Simulation summary

[PET-OMat-S (machine-learned potential)] BSc₆Se₅ (C2/m, monoclinic), neutral native Se interstitial, 36-atom cell, chemical potentials of the pure elements: defect formation energy = 2.2 eV